Q: What does HSE06+SOC give for the AlGaAs (Al content 56.25%)/AlAs interface grown on AlAs0.625P0.375(001)?
A: The conduction-band edge of AlAs above that of Al0.5625Ga0.4375As is -0.245 eV, the valence-band edge of Al0.5625Ga0.4375As above that of AlAs is 0.266 eV, the theoretical bandgap of Al0.5625Ga0.4375As is 1.856 eV and the theoretical bandgap of AlAs is 1.877 eV.